{"formula": "GeSi₃", "sg": "P3m1", "case": "+0.8% strain applied along the [0001] axis", "xc": "GGA-PBEsol", "lowest zone-center optical phonon frequency (negative if imaginary) [cm^-1]": 83.52}
{"formula": "Ru5NiGe3Si3", "sg": "Imm2", "case": "+1.6% uniaxial strain along [010]", "xc": "r²SCAN", "average volume per atom [Å^3/atom]": 13}